r²SCAN run on Ag₂BiZn in P4/mmm finished: Ag 4d PDOS at E_F (states/eV/Ag atom) = 0.034, Zn 3d PDOS at E_F (states/eV/Zn atom) = 0.003, Bi 6s PDOS at E_F (states/eV/Bi atom) = 0.027, Bi 6p PDOS at E_F (states/eV/Bi atom) = 0.41
r²SCAN run on filled skutterudite NdP₁₂Ru₄ finished: Nd 5d PDOS at E_F (states/eV/Nd atom) = 0.073, Ru 4d PDOS at E_F (states/eV/Ru atom) = 0.21, P 3p PDOS at E_F (states/eV/P atom) = 0.24
r²SCAN run on AuCa₂Ga₅ in Cmcm finished: Ca 3d PDOS at E_F (states/eV/Ca atom) = 0.31, Au 5d PDOS at E_F (states/eV/Au atom) = 0.052, Ga 4s PDOS at E_F (states/eV/Ga atom) = 0.048, Ga 4p PDOS at E_F (states/eV/Ga atom) = 0.26
r²SCAN run on IrLaNiPSn in P4/nmm finished: P 3p PDOS at E_F (states/eV/P atom) = 0.21
r²SCAN run on Ge₃La₆N₂ in I4/mmm finished: La 5d PDOS at E_F (states/eV/La atom) = 0.14, La 4f PDOS at E_F (states/eV/La atom) = 0.040, Ge 4s PDOS at E_F (states/eV/Ge atom) = 0.004, Ge 4p PDOS at E_F (states/eV/Ge atom) = 0.30, N 2p PDOS at E_F (states/eV/N atom) = 0.032
r²SCAN run on HfTi₅ in Immm finished: Hf 5d PDOS at E_F (states/eV/Hf atom) = 0.43, Ti 3d PDOS at E_F (states/eV/Ti atom) = 0.58
r2SCAN+rVV10 run on NpSn₂Te₆Tl₃ in C2/m finished: Tl 6s PDOS at E_F (states/eV/Tl atom) = 0.14, Tl 6p PDOS at E_F (states/eV/Tl atom) = 0.10, Np 6d PDOS at E_F (states/eV/Np atom) = 0.60, Np 5f PDOS at E_F (states/eV/Np atom) = 0.98, Sn 5s PDOS at E_F (states/eV/Sn atom) = 0.58, Sn 5p PDOS at E_F (states/eV/Sn atom) = 0.042
r²SCAN run on H₆Ti₅ in Immm finished: Ti 3d PDOS at E_F (states/eV/Ti atom) = 0.86, H 1s PDOS at E_F (states/eV/H atom) = 0.005
r²SCAN run on CMg₂NSc₆ in Fm3̄m finished: Sc 3d PDOS at E_F (states/eV/Sc atom) = 0.74, C 2p PDOS at E_F (states/eV/C atom) = 0.037, N 2p PDOS at E_F (states/eV/N atom) = 0.019
r²SCAN run on Ca₄Ge₃Ni₄ in Cmcm finished: Ca 3d PDOS at E_F (states/eV/Ca atom) = 0.22, Ni 3d PDOS at E_F (states/eV/Ni atom) = 0.51, Ge 4s PDOS at E_F (states/eV/Ge atom) = 0.022, Ge 4p PDOS at E_F (states/eV/Ge atom) = 0.38
r²SCAN run on Pd2ZrTe4 in Cmcm finished: Pd 4d PDOS at E_F (states/eV/Pd atom) = 0.18, Zr 4d PDOS at E_F (states/eV/Zr atom) = 0.39, Te 5s PDOS at E_F (states/eV/Te atom) = 0.017, Te 5p PDOS at E_F (states/eV/Te atom) = 0.24
r²SCAN run on Au₈V in I4/mmm finished: V 3d PDOS at E_F (states/eV/V atom) = 1.67, Au 5d PDOS at E_F (states/eV/Au atom) = 0.13